Calculated properties

FeCo4Ir (P4/mmm) was studied in r²SCAN + SOC, where its m_L(Fe) with spins along the c direction equals 0.049 μB, its m_L(Ir) with spins along the c direction equals 0.161 μB, its orbital magnetic moment of iron with spins along the a axis equals 0.051 μB and its orbital magnetic moment of iridium with spins along the a axis equals 0.169 μB.